Simulation summary

BaMn2F6 in P21/m by a learned potential, on a structure that the potential relaxed and DFT didn't → volume of the MLFF-optimized structure without DFT optimization 15.86 Å³/atom, MLIP formation energy (MLIP-relaxed structure, no DFT relaxation) -3.338 eV per atom, MLIP energy above competing phases (MLIP-relaxed structure, no DFT relaxation) 55 meV atom⁻¹
2H-YCuO₂ in P6₃/mmc by r²SCAN → bulk elastic modulus 128 GPa
ScCrC₂ in P6₃/mmc by r²SCAN → calculated density 4.83 g/cm³, signed distance to the hull of all other phases (positive above) 1 meV atom⁻¹, E_coh 6.07 eV per atom, electronic DOS g(E_F) 0.37 per eV per atom
cubic HfW₂O₈ by r²SCANh → calculated direct band gap 5.36 eV, calculated density 5.84 g/cm³, signed distance to the hull of all other phases (positive above) 39 meV atom⁻¹